## K2ZnS2 (Ibam)
r²SCAN results
net spin moment: 0.00 μB per atom

## Pt2Mo-type VNi2 (Immm)
r²SCAN+rVV10 results
B_0: 242 GPa

## Cs2ZnTe2 (Ibam, #72)
r²SCAN+rVV10 results
ΔE_f: -1.08 eV atom⁻¹

## CaPb3Te4 (Cmmm), neutral Pb vacancy
r²SCAN+rVV10 results
total magnetic moment change ΔM upon vacancy formation: 0.00 μ_B